With AM05, we obtain for B2 TiCu (No. 221) (relaxed from P4/mmm) (remark: doubtful: the cells may be in different spin or electronic states, so their differences needn't come from the stated change) an electronic density of states near the Fermi level (within about 0.2 eV) of 1.088 states/eV per atom and an average Fermi velocity of 2.560 10⁵ m/s.

Calculations on BaSi2 (R-3m) with DFT (LDA) yield an electronic density of states near the Fermi level (within about 0.2 eV) of 0.359 states/eV per atom.

With DFT (LDA), we obtain for a nanosheet of TiSnSe4 an electronic density of states near the Fermi level (within about 0.2 eV) of 0.207 states/eV per atom.

With r²SCAN+rVV10, we obtain for RhAsF (P3m1) (at 2 GPa) an electronic density of states near the Fermi level (within about 0.2 eV) of 0.766 states/eV per atom and an average Fermi velocity of 2.556 10⁵ m/s.

Calculations on NbTi3Si2Ge2 (No. 47) with DFT-r2SCAN yield an electronic density of states near the Fermi level (within about 0.2 eV) of 0.543 states/eV per atom.

With LAK, we obtain for CsCl-type CoGa an electronic density of states near the Fermi level (within about 0.2 eV) of 0.495 states/eV per atom and an average Fermi velocity of 2.476 10⁵ m/s.

With PBE+D3(BJ), we obtain for ordered Zr0.5Ti0.5Se2 (No. 10) (+1.2% equibiaxial strain in (100)) an electronic density of states near the Fermi level (within about 0.2 eV) of 0.197 states/eV per atom, an E_strained − E_unstrained of 2.334 meV per atom and a mean in-plane stress σ∥ (positive = tensile) of 1.482 GPa.

Calculations on Sc2CuGeN4 (No. 187) with DFT (LDA) yield an electronic density of states near the Fermi level (within about 0.2 eV) of 0.442 states/eV per atom.

With DFT-PBE, we obtain for FeCoNi2B2 (Fmm2) (+1.5% shear strain between [100] and [010]) an electronic density of states near the Fermi level (within about 0.2 eV) of 0.916 states/eV per atom, a degree of spin polarisation around EF of -38.84 %, a maximum local spin moment of 2.058 Bohr magnetons, an E_strained − E_unstrained of 0.663 meV per atom and a shear stress of 1.612 GPa.

Calculations on NiAs-type SnCu (+2.25% uniaxial deformation along [0001]) with DFT-PBEsol yield an electronic density of states near the Fermi level (within about 0.2 eV) of 0.323 states/eV per atom, an average Fermi velocity of 11.21 10⁵ m/s and a σ_uniaxial (tensile > 0) of 3.118 GPa.

Calculations on TaNbC2 (P4/mmm) with WC yield an electronic density of states near the Fermi level (within about 0.2 eV) of 0.333 states/eV per atom and an average Fermi velocity of 8.634 10⁵ m/s.

Calculations on Ni3Ga2Sn2 (No. 8) (+1% uniaxial deformation along [100]) with DFT-PBE yield an electronic density of states near the Fermi level (within about 0.2 eV) of 0.479 states/eV per atom, an E_strained − E_unstrained of 0.285 meV per atom and a σ_uniaxial (tensile > 0) of 0.871 GPa.

Calculations on Co2ZrSi2 (I4/mmm) with DFT-r2SCAN yield an electronic density of states near the Fermi level (within about 0.2 eV) of 0.419 states/eV per atom.

Calculations on K5Ag3 (P3m1) with r²SCAN+D4 yield an electronic density of states near the Fermi level (within about 0.2 eV) of 0.483 states/eV per atom.

Calculations on MoFe2Al (No. 225) with DFT-r2SCAN (remark: doubtful: the cell isn't fully relaxed) yield an electronic density of states near the Fermi level (within about 0.2 eV) of 1.060 states/eV per atom, an average Fermi velocity of 2.537 10⁵ m/s, a degree of spin polarisation around EF of -22.56 % and a maximum local spin moment of 1.754 Bohr magnetons.

Calculations on Ti2TaVC4 (No. 12) (under biaxial strain of -4.5% in the (001) plane, other dimensions fixed) with DFT-PBEsol yield an electronic density of states near the Fermi level (within about 0.2 eV) of 0.328 states/eV per atom and a mean in-plane stress σ∥ (positive = tensile) of -42.58 GPa.

Calculations on α-stannous oxide (No. 129) (-0.75% equibiaxial strain in (001)) with PBE+D3(BJ) yield an electronic density of states near the Fermi level (within about 0.2 eV) of 0.044 states/eV per atom, an E_strained − E_unstrained of 1.098 meV per atom and a mean in-plane stress σ∥ (positive = tensile) of -1.239 GPa.

With r²SCAN+rVV10, we obtain for Ag6AlPb (No. 25) an electronic density of states near the Fermi level (within about 0.2 eV) of 0.269 states/eV per atom.

With DFT-r2SCAN, we obtain for KYPt2As2 (No. 25) an electronic density of states near the Fermi level (within about 0.2 eV) of 0.454 states/eV per atom.

Calculations on CdGeN2 (cadmium germanium nitride) (No. 156) with SCAN yield an electronic density of states near the Fermi level (within about 0.2 eV) of 0.098 states/eV per atom.

With DFT-PBE, we obtain for simple cubic germanium (remark: doubtful) an electronic density of states near the Fermi level (within about 0.2 eV) of 0.492 states/eV per atom and an average Fermi velocity of 13.88 10⁵ m/s.

Calculations on AuGaSSe (No. 160) with DFT-PBE yield an electronic density of states near the Fermi level (within about 0.2 eV) of 0.416 states/eV per atom and an average Fermi velocity of 6.094 10⁵ m/s.

Calculations on TiReS4 (P-6m2) (on the lattice of TiReSe4) with DFT-PBE yield an electronic density of states near the Fermi level (within about 0.2 eV) of 0.567 states/eV per atom and a maximum local spin moment of 0.068 Bohr magnetons.

Calculations on WC-type MoN (P-6m2) (+3% biaxial strain in the (0001) plane, other dimensions held) with DFT-PBEsol yield an electronic density of states near the Fermi level (within about 0.2 eV) of 0.577 states/eV per atom, an average Fermi velocity of 5.891 10⁵ m/s, an E_strained − E_unstrained of 42.43 meV per atom and a mean in-plane stress σ∥ (positive = tensile) of 21.55 GPa.